Calculated properties

PET-OMAD-S (machine-learned potential) run on Ga6K (No. 221) (remark: without LO-TO splitting) finished: top optical phonon = 354 cm⁻¹
PET-OMAD-S (machine-learned potential) run on Zn6MgSe5Te2 (No. 160), (0001)-plane biaxial strain: +1.6%, cell clamped out of plane finished: energy relative to the unstrained cell = 4.816 meV/atom, mean in-plane stress, positive in tension = 1.907 GPa